Si: silicon with 2 P added and 3 Si removed, structure 86b91c | PBEsol | energy from the start 1.56 eV